Calculated properties

When the (11-20) facet of CsAsF₆ [#148] (d_slab = 3.7 Å) is calculated with PBE, the ionization energy is 8.97 eV.

When the (11-20) facet of PbSnSe₂ [#166] (d_slab = 8.5 Å) is calculated with HSEsol, the calculated lowest direct bandgap is 1.263 eV.

When an isolated sheet of CdCl₂ [#166] (2 ML) is calculated with HSE06@PBE, the CBM depth below vacuum is 3.80 eV.

When the (0001) facet of beta-Ge₃N₄ [#176] (d_slab = 4.6 Å) is calculated with PBEsol, the CBM depth below vacuum is 5.75 eV.

We ran PBEsol on the (10-10) facet of wurtzite GaAs (d_slab = 10.4 Å) and found that its CBM depth below vacuum is 3.96 eV. Measurements on GaAs (F-43m) find an electron affinity of 4.07 eV (300 K).

When ordered Sn₀.₂₅Si₀.₂₅Ge₀.₅ [#44] is calculated with PET-MAD-S 1.6 (machine-learned potential), the volume per atom is 25.0 A^3/atom.

We ran SevenNet-l3i5 (machine-learned potential) on the (10-10) facet of NiAs-type MgTe [#194] (d_slab = 18.1 Å) and found that its surface energy per unit area is 0.29 J/m².

We ran PBEsol on ordered Sn₀.₂Si₀.₈C [#8] and found that its volume per atom is 11.4 A^3/atom.